When interstitial Se in the amorphous film of an a-Ti0.50(Si,Ge)0.50/Si0.5Ge0.5 contact (site 3, 3 Ti, 2 Ge and 2 Si neighbors, sample 17) is calculated with DFT-r2SCAN, the dopant-induced volume change ΔV is 3.29 Å³, the energy change remaining after removal of the dopant is 0.0015 eV and the magnitude of the residual volume change after removing the dopant is 0.17 Å³. When Sb for Si in the film (site 3, with 7 Ti and 2 Si as neighbours) at a contact of amorphous Ti0.50(Si,Ge)0.50 on Si0.5Ge0.5, sample 2 is calculated with DFT-r2SCAN, the dopant-induced volume change ΔV is 8.14 Å³, the energy change remaining after removal of the dopant is 0.00094 eV and the magnitude of the residual volume change after removing the dopant is 0.39 Å³.